Computed values

Formula & Symmetry & Case & Theory & Remark & Result \\
\hline
one Sb atom on defect-free freestanding single-layer 1T-SnS2 & - & - & HSE06+rVV10 on r²SCAN+rVV10 geometries & the same calculation in r2SCAN+rVV10 missed its lab check; may not be converged & binding strength at the deepest site, measured from the isolated atom (positive if bound) 0.94 eV; saddle-point energy for passing through, measured from the free-atom limit 2.32 eV \\
isolated Nb adatom on free-standing graphene containing a Stone-Wales defect & - & - & rev-vdW-DF2 on r²SCAN+rVV10 geometries & the same calculation in r2SCAN+rVV10 missed its lab check & binding strength at the deepest site, measured from the isolated atom (positive if bound) 3.68 eV; saddle-point energy for passing through, measured from the free-atom limit -0.16 eV; energy relative to an adatom on the pristine sheet at its deepest site -2.21 eV; energy at the top of the pass-through path measured from the adatom state on the pristine monolayer 1.31 eV \\
Cu (copper) & Fm-3m & pair of substitutional Ru and S atoms on the Cu sublattice, separated by 4.48 Å, their lattice sites by 4.37 Å, 2 host atoms adjacent to both, 108-site supercell & PBEsol on rescaled r²SCAN geometries & the same calculation in r2SCAN missed its lab check on indium's pairs in Cu and Ag & E_b (positive if bound) 0.064 eV \\
one Fe atom on defect-free freestanding single-layer 1T-SnS2 & - & - & r²SCAN+rVV10 & this method missed its lab check & binding strength at the deepest site, measured from the isolated atom (positive if bound) 3.66 eV; saddle-point energy for passing through, measured from the free-atom limit -1.50 eV; energy change on moving one Fe atom from the bulk to its most stable site 1.23 eV; relative energy of the pass-through transition state (zero: Fe atom in its bulk) 3.38 eV \\